Simulation summary

[SevenNet-0 (machine-learned potential)] CoNiSi4 [R-3m, #166], point defect Ni_Si[0] (4-fold site), 24-atom cell, from the pure elements: formation energy = -0.25 eV
[r²SCAN] ordered Sn0.5Ge0.25Si0.25 [P-4m2, #115], point defect V_Si[0], 32-atom cell, from the pure elements: formation energy = 1.47 eV
[MACE-MPA-0 (machine-learned potential)] In3PSb2 [P3m1, #156], point defect Sb_P[0], 24-atom cell, from the pure elements: formation energy = 0.03 eV
[PET-MAD-S 1.6 (machine-learned potential)] ordered In0.25Ga0.5Al0.25Sb [R3m, #160], point defect Al_Ga[0] (site 1 of 2), 32-atom cell, from the pure elements: formation energy = -0.05 eV
[r²SCAN] CoFe [P21/m, #11], point defect Co_Fe[0], 32-atom cell, Fe-rich: formation energy = 0.33 eV
[PBE] ordered W0.5Mo0.5SeTe [P3m1, #156], point defect Li_i[0], 24-atom cell, from the pure elements (remark: doubtful: it includes the strain energy of another functional's geometry): formation energy = 0.38 eV
[AM05] chalcopyrite AgInTe2, point defect Te_In[0], 32-atom cell, from the pure elements (remark: doubtful: it includes the strain energy of another functional's geometry): formation energy = 2.28 eV
[PBE] GeSi9 [I-4m2], neutral Ge vacancy, 50-atom cell, Ge-rich (remark: doubtful: it includes the strain energy of another functional's geometry): formation energy = 3.02 eV
[r²SCAN] CsCl-type RuSi [Pm-3m, #221], point defect V_Ru[0], 32-atom cell, Ru-rich (remark: doubtful: it includes the strain energy of another functional's geometry): formation energy = 2.21 eV
[SevenNet-0 (machine-learned potential)] BaO3Zr [I4/mcm, #140], point defect V_Zr[0], 30-atom cell, from the pure elements: formation energy = 15.64 eV
[MACE-MPA-0 (machine-learned potential)] ordered Sn1.5Ge1.5N4 [R-3m, #166], point defect Sn_Ge[0], 28-atom cell, from the pure elements: formation energy = 0.45 eV
[vdW-DF-C09] Ge2N4Si [I-42d, #122], point defect Ge_Si[0], 28-atom cell, from the pure elements (remark: doubtful: it includes the strain energy of another functional's geometry): formation energy = 2.84 eV
[PET-OMat-S (machine-learned potential)] ZrNb3C4 [R-3m], neutral B interstitial, 32-atom cell, from the pure elements: formation energy = 2.96 eV
[PET-OMat-S (machine-learned potential)] GeO4Zn2 [I-42d, #122], point defect V_Zn[0], 28-atom cell, from the pure elements: formation energy = 6.15 eV
[PET-OMat-S (machine-learned potential)] Al3B8Mg [P6/mmm, #191], point defect V_Mg[0], 48-atom cell, from the pure elements: formation energy = 1.17 eV
[r²SCAN] SiGe5N8 [Pm], neutral N vacancy (site 1 of 8), 28-atom cell, from the pure elements: formation energy = 2.97 eV
[LDA] InAlSb2 [P-4m2], neutral Sb-on-In antisite, 32-atom cell, from the pure elements (remark: doubtful: it includes the strain energy of another functional's geometry): formation energy = 1.52 eV
[MS2] ordered Ga0.5Al0.5P [P-4m2, #115], point defect V_Ga[0], 32-atom cell, from the pure elements (remark: doubtful: it includes the strain energy of another functional's geometry): formation energy = 4.70 eV
[PBEsol] ordered Mg0.5Zn0.5O [R3m, #160], point defect O_i[0], 28-atom cell, from the pure elements: formation energy = 1.42 eV
[PBEsol] CSi [R3m, #160], point defect V_C[0], under +2% of biaxial strain in the (111) plane, 54-atom cell, C-rich (remark: doubtful): formation energy = 4.23 eV
[PBE+D3(BJ)] ordered In0.5Al0.5N [P3m1, #156], point defect Li_i[0], 36-atom cell, from the pure elements (remark: doubtful: it includes the strain energy of another functional's geometry): formation energy = 0.86 eV
[PET-OMat-S (machine-learned potential)] BiF6K [Ia-3, #206], point defect V_Bi[0], 32-atom cell, from the pure elements: formation energy = 14.54 eV
[r²SCAN] SiGe [P21/m], neutral Si-on-Ge antisite (next to 1 Ge and 3 Si), under +2% of biaxial strain in the (001) plane ({110} on the underlying cubic axes), 64-atom cell, Ge-rich (remark: doubtful: it includes the strain energy of another functional's geometry): formation energy = 0.00 eV
[r2SCAN+D3(BJ)] AlGa3In2P6 [P3m1, #156], point defect In_P[0] (site 5 of 6), 36-atom cell, from the pure elements (remark: doubtful: it includes the strain energy of another functional's geometry): formation energy = 4.05 eV